Calculations on an O-vacancy defect near the SiO2/Si(001) interface, structure 3 (0.4 Å into the a-SiO2 from interface 1) with TASK (remark: one site in one model; a metastable level in HSE06; the same calculation in HSE06 missed its lab check) yield a transition level above valence band of Si (+2/+1) of 0.06 eV.